First-principles data

Within Stillinger-Weber (force field), Hg3SSeTe (P3m1) is found to have an elastic constant C44 of 16.40 GPa, a Poisson's ratio (Hill average) of 0.351, a longitudinal speed of sound in a polycrystal of 3.005 km/s, a transverse speed of sound in a polycrystal of 1.440 km/s and an elastic Debye temperature of 157.4 K.

InAuP2 (P-4m2) was studied in PET-OMat-S (machine-learned potential), where its elastic constant C44 equals 19.38 GPa, its Poisson's ratio (Hill average) equals 0.360, its longitudinal speed of sound in a polycrystal equals 3.618 km/s, its transverse speed of sound in a polycrystal equals 1.690 km/s and its elastic Debye temperature equals 198.5 K.